Compound, Symmetry, Method, Density of states at the Fermi level [per eV per atom]
Eu3GaP3, Cmce, r²SCAN+rVV10, 0.40
YHfRh2, P4/mmm, r²SCAN, 0.65
AgIn12Sn6, R-3, r²SCAN, 0.43
YMg2Ga9, "P4/mmm, No. 123", r²SCAN, 0.37
Sr2GaSi, "P2_1/m, No. 11", r²SCAN, 0.52
VMnP2, "Pmc2_1, No. 26", r²SCAN, 0.49
Y5Ga6, "Cmmm, No. 65", r²SCAN, 0.49
Pd2ZnAl2, "P4/mbm, No. 127", r²SCAN, 0.17
Y6GaSe2S3, C2/m, r²SCAN, 0.34
TbNiIn, "P-62m, No. 189", r²SCAN, 0.93
AgNbS3, "Cmcm, No. 63", r²SCAN, 0.024
Ca2NiPd3Sb4, "P-4m2, No. 115", r²SCAN, 0.46